Simulation summary

r²SCAN+rVV10 predicts that ZnGa2TiN4 (I-42m) has an E_form of -0.87 eV atom⁻¹.
r²SCAN+rVV10 predicts that Zr3O2 (R-3c) has a net magnetization of 0.00 Bohr magnetons per atom.
r2SCAN predicts that orthorhombic yttrium tungstate has a G of 17 GPa and a tensile modulus of 44 GPa.
r2SCAN predicts that RbBaAg2Te4 (I4mm) has a formation energy of the most stable exchange antisite pair of 0.11 eV.
r2SCAN gives Sc3ZnGa2 (Cmcm) a G of 52 GPa and a tensile modulus of 128 GPa.
r2SCAN predicts that the Zr8C4O(1 0 1) surface (P-4m2) has a surface energy σ of 1.96 J m-2.
r2SCAN predicts that NaAg23S8F8 (P1) has an E_form of -0.63 eV atom⁻¹.
r²SCAN+rVV10 predicts that TlSb(PO4)2 (P-3) has a volume of 14.1 Å³ per atom.
r2SCAN predicts that DyAg5Al7 (Imm2) has an average energy of a set of vacancies of 0.53 eV.
HSE06 predicts that BaMg2Ga2N4 (Cm) has a computed bandgap energy of 3.20 eV.
r²SCAN+rVV10 predicts that the (001) surface of Cr2Rh3 (Cmcm) has a work function Φ of 4.69 eV.
HSE06 gives Sr3Al2N4 (Pnna) a computed minimum direct band gap of 3.12 eV.